Compound & Symmetry & System & Method & Remark & Result \\
\hline
aluminium antimonide & F-43m & [111] tensile deformation with full transverse and shear relaxation & PBEsol & - & true tensile stress at 1% strain 0.90 GPa; true tensile stress at 2.5% strain 2.23 GPa; true tensile stress at 5% strain 4.38 GPa; true tensile stress at 7.5% strain 6.33 GPa; true tensile stress at 10% strain 8.04 GPa; true tensile stress at 12.5% strain 9.41 GPa \\
CuInP2S6-type AgBiP2S6 monolayer & - & homogeneous polarization reversal with the lattice held fixed & PBEsol & not checked against measurements & ferroelectric reversal barrier 9.3 meV per 10-atom cell \\
reaction Ni(CH2CHCH2)(Cp)* + H* → Ni(CH2CHCH2)* + CpH* on Ni/Si-terminated NiSi(111) precovered with 2.6 H per nm² & - & lateral cell area: 1.16 nm² & RPBE//rev-vdW-DF2 & the layer rearranges into a higher form than its reference, and a lower one may exist; the clean surface's value is doubtful; the clean surface was searched harder than the layer; DFT didn't follow the whole path; it binds differently on the clean surface & transition-state energy relative to that on the clean surface, both referenced to the gas phase 0.37 eV \\
diamond-cubic germanium & - & substitutional Mn atom, at the measured lattice, charge -1, spin 2, about Cs symmetry, nucleus: Ge with 3 Ge at 2.43 to 2.45 Å and 1 Mn at 2.50 Å, 2.5 Å from the atom with the most spin & PBEsol on HSE06 geometries & - & site spin magnetisation (Voronoi-cell integration) -0.083 electrons \\
H2(a) → 2 H(a) over Ir(211) predosed with O to 9.1 atoms/nm² & - & lateral cell area: 1.09 nm² & r²SCAN+rVV10//rev-vdW-DF2 & the same calculation in rev-vdW-DF2 missed its lab check on clean surfaces' barriers; the layer has a lower arrangement that the search missed; the search may have missed a lower arrangement of the layer; the saddle is mainly another motion than the bond's breaking; the clean surface's value is doubtful; the top lies below the separated reactants or products & transition-state energy relative to that on the clean surface, both referenced to the gas phase -0.13 eV \\
a Si vacancy near the interface of HfSiO4 on Si(001) & - & 0.4 Å into the Si from interface 1, the upper (001) face of Si against HfSiO4, at a site bonded to 2 O + 2 Si & HSE06 & one site in one model; shallow levels aren't counted; includes a wider rearrangement of the stack & stable charge state throughout the Si band gap 0.00 e \\
a Si dangling bond (backed by two N and one O) with Al in place of the Si near the interface of Si4O5N2 on Si(001) & - & 1.9 Å into the amorphous Si4O5N2 from interface 1 & HISS & one site in one model; shallow levels aren't counted & stable charge state throughout the Si band gap 0.00 e \\
reaction Ru(PhEt)(chd)* + O* → Ru(PhEt)* + cyclo[CH(O)CH2CH2CHCHCH]* on Ru(10-15) & - & PhEt: ethylbenzene, chd: 1,3-cyclohexadiene & rev-vdW-DF2 & this method missed its lab check; a bond is so stretched that an adsorbate may be little more than its pieces; an adsorbate's ring lies on the surface, and has nearly left its metal; the saddle is only one stage's, and another may be higher; the barrier may be too low, as DFT didn't follow the whole path; the barrier may be far too high, as the path may not begin at the reactant's lowest pose; the path may not begin at the reactant's pose; DFT didn't follow the whole path; the saddle is mainly another motion than the bond's breaking & energy barrier measured from the isolated adsorbed reactants 2.79 eV \\
C on O's site with added H near the interface of amorphous SiO2 on amorphous InGaZnO4 & - & 1.2 Å into the amorphous SiO2 from interface 1 & HSE06 & one site in one model; includes a wider rearrangement of the stack; an unsure charge correction; its depth differs with its charge; the passivant doesn't stay bonded at the defect; not checked against measurements & binding energy of H relative to a free H atom (positive if bound), Fermi level at the VBM of amorphous InGaZnO4 4.67 eV \\
β-ZrF4(100) with one additional formula unit of ZrF4 & - & ligand transfer F* + Sn(acac)2 → acac* + SnF(acac), which hands acac to the added Zr atom (originally bonded to 6 F), A = 1.54 nm² per surface cell & HSE06-D3(BJ)//r²SCAN+rVV10 & not checked against measurements; crowded by its periodic images & initial-state adsorption energy E_ads (negative values indicate binding) -1.93 eV \\
the reaction Hf(MeCp)2(NH)* → Hf(MeCp)2N* + H* on Hf/N-terminated HfN(100) & - & - & rev-vdW-DF2 & - & r(N···H) of the scissile bond in the transition structure 1.56 angstrom; magnitude of the imaginary frequency at the transition state in the rigid-slab approximation 1428 cm^-1; net atomic Bader charges summed over the adsorbate in the transition state -1.36 e; change in forward activation energy on including zero-point energy -0.15 eV \\
hydroxylated (101) face of α-cristobalite SiO2 with 4.9 OH nm⁻² present as single silanols & - & band of the Hf-N stretch of N bonded to two C and Hf (mixed with the rock of CH3 bonded to N; symmetric N-C stretch of CH3 bonded to N; the higher in wavenumber of 2 such; one mode per cell) at the reacting site before the step O-Hf(C5H5)(NMe2)2* → O-HfH(C5H5)(NMe2)* + MeN=CH2 (earlier: HfCp(NMe2)3 binds at O-H and loses NMe2 as HNMe2), A_cell = 1.6 nm² & PBEsol & not checked against measurements; rough, from few k-points & in-plane infrared intensity I_x + I_y per cell 20 km/mol \\